DFT results

SnO2 (Pnma), (001) surface, 16.9 Å film by HISS => E$_{vac}$ − E$_{VBM}$ 9.99 eV; vs lab value: SnO2 (P42/mnm): ionisation energy = 8.6 eV
trigonal Hg$_3$Zn$_5$S$_5$Se$_3$ (P3m1, no. 156), neutral Se$_{\mathrm{i}}$, 48-atom supercell, elemental reference states by GGA-PBEsol => E$_f$ 1.13 eV
tetragonal ordered Hf$_{0.8}$Zr$_{0.2}$Co (P4/mmm, no. 123) by GGA-PBEsol => elastic constant C$_{33}$ 207.8 GPa, elastic constant C$_{44}$ 48.73 GPa, ν (Hill average) 0.370, v$_L$ (polycrystal) 4.175 km s⁻¹, transverse sound velocity v$_t$ of the polycrystalline aggregate 1.897 km s⁻¹, θ$_D$ from elastic constants 256.9 K
LaVO4 (P21/c), Er substituting for V, 1 in 4 by GGA-PBEsol => substitution energy E$_{sub}$ 3.76 eV
HfZr2TiS8 (Pm), sheet, 1 layer by LDA => E$_{vac}$ − E$_{VBM}$ 6.40 eV
orthorhombic Bi$_2$SeO$_6$(110) slab (Ccce, no. 68), 5.3-Å-thick slab by SevenNet-0 (machine-learned potential) => surface energy 0.17 J/m2
orthorhombic InSn(001) slab (Pmmn, no. 59), 20.1-Å-thick slab by HSE06 (remark: doubtful: it includes the strain energy of another functional's geometry) => surface energy 0.33 J/m2
cubic Sr$_3$AlO (Pm-3m, no. 221), neutral H$_{\mathrm{i}}$, supercell of 40 atoms by revTPSS => electronic density of states near the Fermi level (within about 0.4 eV) 0.620 states/eV per atom
CaPt2Ga2 (P4/nmm) by GGA-PBEsol (remark: without LO-TO splitting) => ω$_{max}$(Γ) 247 cm⁻¹
trigonal Ba$_2$NH(11-20) slab (P-3m1, no. 164), 5.8-Å-thick slab by LDA => E$_{vac}$ − E$_{VBM}$ 2.26 eV
cubic FrCrN$_2$ (Fd-3m, no. 227) by rVV10 => electronic density of states near the Fermi level (within about 0.4 eV) 0.430 states/eV per atom
rhombohedral Cd$_3$Hg$_2$SeTe$_4$(11-20) slab (R3m, no. 160), 9.1-Å-thick slab by r²SCAN+D3(BJ)-ATM => surface energy 0.29 J/m2
Hf2TaMoSi2 (Pmn21), (100) surface, 3.5 Å film by r²SCAN => surface energy 2.62 J/m2
LiO2 (Pbca) by HSE06 => calculated band gap E$_g$ 2.05 eV
Zn2PN3 (Cmc21), As substituting for P, 1 in 6 by r²SCAN => cell length a 9.373 angstrom, b-axis lattice constant 5.467 angstrom, cell length c 4.970 angstrom, mean distance between the dopant and its 4 nearest neighbours 1.792 angstrom, relative change in volume per atom 1.628 %
trigonal CsKCd$_2$Sb$_2$(11-20) slab (P-3m1, no. 164), 4.8-Å-thick slab by GGA-PBEsol => surface energy 0.31 J/m2
rhombohedral CoCuSn$_4$(11-20) slab (R-3m, no. 166), 6.6-Å-thick slab by HSE06 => E$_{vac}$ − E$_F$ 4.48 eV
tetragonal ordered Hg$_{0.5}$Zn$_{0.5}$Se (I-42d, no. 122), Ga$_{\mathrm{Zn}}$, site fraction 1/8 by PET-MAD-S 1.6 (machine-learned potential) => substitution energy E$_{sub}$ 0.24 eV
Sr3Sn5 (Cmcm) by GGA-PBEsol => heat of formation -0.64 eV/atom
monoclinic Au$_6$AgIn$_3$ (P2$_1$/m, no. 11) by MS0 (remark: doubtful: it includes the strain energy of another functional's geometry) => heat of formation -0.18 eV/atom
orthorhombic perovskite YScO$_3$ by GGA-PBEsol => heat of formation -3.64 eV/atom
YAu (Cmcm), (100) surface, 7.4 Å film by TM => electronic density of states near the Fermi level (within about 0.2 eV) 1.008 states/eV per atom
monoclinic Sc$_4$BiTe$_2$Se (P2/m, no. 10), neutral B$_{\mathrm{i}}$, supercell of 32 atoms by SCAN+rVV10 => electronic density of states near the Fermi level (within about 0.4 eV) 0.550 states/eV per atom
orthorhombic Ni$_8$Sn$_2$Sb(001) slab (Immm, no. 71), 16.4-Å-thick slab by LDA (remark: doubtful: it includes the strain energy of another functional's geometry) => surface energy 2.23 J/m2
rhombohedral ordered W$_{1.5}$Mo$_{1.5}$Al (R32, no. 155), neutral Al$_{\mathrm{Mo}}$, supercell of 32 atoms by OFR2 => electronic density of states near the Fermi level (within about 0.4 eV) 0.453 states/eV per atom
tetragonal Nb$_2$VSi$_2$ (P4/mbm, no. 127) by GGA-PBEsol => heat of formation -0.67 eV/atom
ordered PbS0.25Se0.25Te0.5 (R-3m, No. 166) by r²SCAN => cell length a 4.458 angstrom, cell length c 43.62 angstrom
triclinic Ta$_3$Ti$_2$VC$_6$ (P-1, no. 2), neutral H$_{\mathrm{i}}$, supercell of 24 atoms by LDA => electronic density of states near the Fermi level (within about 0.4 eV) 0.321 states/eV per atom
monoclinic CrTe$_2$I (C2/m, no. 12) by r²SCAN+D3(BJ) => heat of formation -0.49 eV/atom
cubic Ni$_7$AgAu$_4$In$_4$ (P-43m, no. 215) by HSE06 => electronic density of states near the Fermi level (within about 0.4 eV) 0.377 states/eV per atom
Au$_2$Ag$_3$, (100) slab, film thickness ~10 Å by GGA-PBEsol => E$_{vac}$ − E$_F$ 4.86 eV
triclinic IrBiSb (P-1, no. 2), neutral Ir$_{\mathrm{Sb}}$, 36-atom supercell, elemental reference states by MACE-MPA-0 (machine-learned potential) => E$_f$ 3.04 eV